First-principles data

GeSiCSn (11-20) surface [P3m1], 7.5 Å film / DFT (PBE) / conduction band minimum below the vacuum level: 4.4 eV